DFT results

PBEsol ΔSCF on r²SCAN+rVV10 geometries gives a Mo atom (bonded to 5 C, and to 4 Ru of the surface) of intact adsorbed Mo(C6H6)2 on Ru(0001) (clean surface) (areal coverage of 0.99 per square nanometer) (remark: not checked against measurements; partly dissociated, with a bond stretched by over 18%; at best metastable, as a reacted form is lower; less sure for a transition metal in a compound) a ΔBE(Mo 3d5/2) vs. Mo bonded to 12 C in gas-phase Mo(C6H6)2, after adding the work function Φ of the adsorbate-free surface of 0.41 eV.
HISS predicts that interstitial H in amorphous In-Ga-Zn oxide (In:Ga:Zn = 2:1:2) (remark: a learned potential made the glass; the activation energy is too high, to judge by measurements) has a sample-to-sample σ of the long-range E_m referenced to the deepest site, q = +1 of 0.24 eV.
TASK on r²SCAN geometries predicts that the inversion domain boundary of the type IDB* on (10-10) in InAs (P63mc) (repeated every 30 Å) (remark: not checked against measurements) has a theoretical bandgap of the fault-free crystal of 0.740 eV.
scalar-relativistic r²SCAN predicts that a free pair of neutral manganese and yttrium atoms (lowest state identified, spin-unrestricted SCF) (remark: spin-contaminated, so the true ground state's may differ) has a twice the total spin projection (2S_z) at 0.45 Å of 0.00, a twice the total spin projection (2S_z) at 0.7 Å of 0.00, a twice the total spin projection (2S_z) at 1.8 Å of 2, a twice the total spin projection (2S_z) at 2 Å of 2 and a twice the total spin projection (2S_z) at 2.2 Å of 2.
ωB97M-V//ωB97X-D3(BJ) gives the gas-phase dissociative electron attachment e⁻ + AlCl2(OSiMe3) → AlCl(OSiMe3)⁻ + Cl (remark: not checked against measurements) a thermochemical threshold E_th(0 K) of 2.95 eV.
ωB97M-V/SMD//B3LYP-D4 gives the third transition state in the aqueous cleavage of the Si-O bond of Si(OH)3-OSn(OH)3 (a cluster model of a silicate of Sn) by HF2⁻ (3 further explicit waters, etchant at 1 mol/L, associative path; at this point: 3 H transfers) a Wiberg bond index of the Si–O bond to the leaving group of 0.73, a partial charge on the central Si from IAO population analysis of 1.90 e and an IAO atomic charge on the departing O atom of -1.01 e.
RPBE//rev-vdW-DF2 predicts that the surface reaction H2(ads) + F(ads) → HF(ads) + H(ads) on Si-terminated PtSi(011) (b < a < c setting) (remark: not checked against measurements) has a surface reaction energy ΔE, each adsorbate in its own cell of 0.97 eV.
ωB97M-V/SMD//B3LYP-D4 predicts that the aqueous cleavage of the Si-N bond of Si(OSiH3)2(NH2)-NHSiH3 (a cluster model of silicon oxynitride) by HF2⁻ (3 further explicit waters, etchant at 1 mol/L, associative path) (remark: this method missed its lab check) has a relative free energy ΔG of the adduct INT3 at 25 °C with the separated reactants as reference of 1.6 kJ/mol, a G(TS4) − G(separated reactants) for H transfer at 25 °C of 13.5 kJ/mol, a G(INT4, adduct) − G(separated reactants) at 25 °C of 12.9 kJ/mol, a Gibbs energy at 25 °C of the fifth transition state, in which the silicon–nitrogen bond breaks, measured from the separate reactants of 14.0 kJ/mol and a relative Gibbs energy of the post-reaction complex (25 °C, separated reactants as zero) of -52.4 kJ/mol.
DD-RSH-CAM predicts that the point defect Br_Ge in diamond-cubic Ge has a r_min(Br–Ge), charge state q = 0 of 2.61 angstrom, a bromine displacement from the lattice site in the 0 charge state of 0.94 angstrom, a r_min(Br–Ge), charge state q = -1 of 2.48 angstrom and a bromine displacement from the lattice site in the -1 charge state of 1.43 angstrom.
DFT-LDA gives w-GaN:Sc with Sc at 8.33% of cation sites ((0001) growth plane, -2% biaxial strain, disorder represented by a single quasi-random Ga44Sc4N48 supercell) (remark: not checked against measurements) a cell parameter a of 3.116 angstrom and a unit-cell edge c of 5.216 angstrom.
LC-ωPBE-D3(BJ)/SMD//B3LYP-D4 predicts that the aqueous cleavage of the Si-C bond of Si(OH)3-CH2SiH3 (a cluster model of SiC or SiCO) by acid hydrolysis with H3O⁺ (2 further explicit waters, etchant at 1 mol/L, dissociative path) (remark: this method missed its lab check; the change with temperature is unreliable; probably too high, as the hydronium must stay beside the bond) has a log10 of the Eyring rate constant per bond (s⁻¹) at 80 °C and 1 M etchant of -10.9 and a log10 of the Eyring rate constant per bond (s⁻¹) at 160 °C and 1 M etchant of -8.1.
scalar-relativistic ωB97M-V gives an isolated pair of neutral Ca and Sb atoms (lowest electronic state found, relative to the separate atoms) (remark: not checked against measurements) an interaction energy at a separation of 1.2 Å of 81.26 eV, an interaction energy at a separation of 1.3 Å of 55.89 eV, an interaction energy at a separation of 1.4 Å of 38.12 eV, an interaction energy at a separation of 1.5 Å of 26.15 eV, an interaction energy at a separation of 1.6 Å of 18.08 eV and an interaction energy at a separation of 1.8 Å of 8.675 eV.